First-principles data

## reaction Al(C2H5)* → Al* + C2H5* on Al-terminated Al3Ti(110)
harmonic transition-state theory on optB88-vdW//rev-vdW-DF2 results
remark: the same calculation in rev-vdW-DF2 missed its lab check on barriers
log10 of the rate constant of the forward reaction in s⁻¹ at 200 °C: 1.3
log10 of the rate constant of the forward reaction in s⁻¹ at 300 °C: 3.3
log10 of the rate constant of the forward reaction in s⁻¹ at 400 °C: 4.6
300 °C reverse rate constant per site at unit coverages, log10(k/s⁻¹): 7.4

## scission of surface-bound RhCl(CO)₂ into surface-bound RhCl(CO) and CO on the Al/Rh termination of RhAl(110)
harmonic transition-state theory on rev-vdW-DF2 results
remark: this method missed its lab check on barriers; it probably has a faster way to split
log10 of the rate constant of the forward reaction in s⁻¹ at 200 °C: 11.0
log10 of the rate constant of the forward reaction in s⁻¹ at 300 °C: 11.3
log10 of the rate constant of the forward reaction in s⁻¹ at 400 °C: 11.6
300 °C reverse rate constant per site at unit coverages, log10(k/s⁻¹): 4.8
log10 of the reaction probability per gas-surface collision at 300 °C: 0.0